Simulation summary

With PBEsol, we obtain for Sr2Mo3WS12 [C2, no. 5] (remark: doubtful: the cell and its end members may not have kept one structure) a ΔH_mix relative to SrW2S6 (C2/m) and SrMo2S6 (C2/m) of -0.755 meV/atom.

With r2SCAN+SOC, we obtain for Ca substituting for Y in LaY2Ir7Cu2 [C2/m] (1 in 6) (remark: doubtful: it includes the strain energy of another functional's geometry) a substitution energy of 1.1 eV.

With r2SCAN+D3(BJ), we obtain for a sheet of IrPt2S6 [C2/m] (2 layers) a density of states within about 0.2 eV of the Fermi energy of 0.399 states/eV per atom.

Calculations on substitutional Ti on the Sc site in BaSc2Pt2 [I4/mmm, no. 139] (1 out of 10) with PET-OMAD-S (machine-learned potential) yield a substitution energy of 0.8 eV.

With AM05, we obtain for Hf2WIrO8 [Cmm2, no. 35] a density of states within about 0.4 eV of the Fermi energy of 0.196 states/eV per atom.

Calculations on a neutral Al-on-Zn antisite in Pt5ZnAl2 [Cmmm, no. 65] (32-atom host supercell, chemical potentials taken from the elemental phases) with PBEsol yield a formation energy of -1.1 eV.

Calculations on Mo2Co3Si4 [Imm2, no. 44] with SevenNet-l3i5 (machine-learned potential) yield a polycrystalline shear modulus in the Voigt-Reuss-Hill approximation of 42.68 GPa, a Hill-averaged Young's modulus of 118.1 GPa, a Poisson's ratio ν_H in the Hill approximation of 0.383, an aggregate compressional wave velocity V_P of 5.914 km s⁻¹, a speed of sound (shear waves, polycrystal) of 2.573 km s⁻¹ and a Debye temperature derived from elastic moduli of 361.0 K.

Calculations on PdTl2F6(10-10) surface [P-3m1, no. 164] (10.2 Å slab) with r2SCAN+SOC yield an ionisation energy of 7.1 eV.

Calculations on CaAu3Sn3 [P21/m, no. 11] with rMS-RPBEl yield a density of states within about 0.4 eV of the Fermi energy of 0.399 states/eV per atom.

Calculations on CaAlF6(001) surface [Fm-3m, no. 225] (4.0 Å slab) with r2SCAN yield a work function Φ of 9.3 eV.

With PBEsol, we obtain for a neutral missing Al atom (site 3 of 3) in Y2NiAl8 [P4/mmm, no. 123] (33-atom host supercell, chemical potentials taken from the elemental phases) a formation energy of 1.6 eV.

Calculations on K4CuAgSbBi [Cm] with PBEsol yield a bulk modulus B_0 of 18 GPa.

With HISS, we obtain for Ba6SSe5 [C2/m] a calculated largest energy gap near the Fermi level of 3.200 eV and a calculated HOMO-LUMO gap of 3.200 eV.

Calculations on CsHO(110) surface [Pnma, no. 62] (9.2 Å slab) with PBEsol yield an ionisation energy of 3.8 eV.

With LDA, we obtain for a two-dimensional structure of Sn2Pt2SSe7 [Cm, no. 8] (number of layers: 2) a hole effective mass (harmonic mean over directions) of 0.426 mₑ.

Calculations on substitutional S on the P site in PdWP2 [P63/mmc, no. 194] (1 out of 16) with HSE06 yield a substitution energy of 0.1 eV.

Calculations on the (10-10) surface of Rb2NaRhCl6 [P-3m1] (18.0 Å film) with HSE06 yield a surface formation energy of 0.1 J/m^2.

With PBEsol, we obtain for FePt4Ni3 [I4/mmm] a bulk modulus B_0 of 249 GPa.

With HSE06, we obtain for substitutional Hg on the Al site in IrAl2O6 [P42/mnm, no. 136] (1 out of 8) a substitution energy of 9.7 eV.

Calculations on a neutral H vacancy (site 2 of 3) in CoC6N6H8O2 [C2/m] (46-atom cell) with rVV10 yield a calculated HOMO-LUMO gap of 0.000 eV.

Calculations on the (101) surface of HfCuGeSi [P4/nmm] (10.3 Å film) with LDA yield a density of states within about 0.2 eV of the Fermi energy of 0.482 states/eV per atom.

Calculations on Sc substituting for Mo in BaMoO3 [P63/mmc] (1 in 8) with HSE06 (remark: doubtful: it includes the strain energy of another functional's geometry) yield a substitution energy of -4.8 eV.

With HSE06, we obtain for PbFAt [P4/nmm, no. 129] (remark: doubtful: it includes the strain energy of another functional's geometry) a formation energy from the elements of -1.7 eV per atom.

Calculations on FrAsH(010) surface [C2/m, no. 12] (5.7 Å slab) with r2SCAN yield a surface formation energy of 0.3 J/m^2.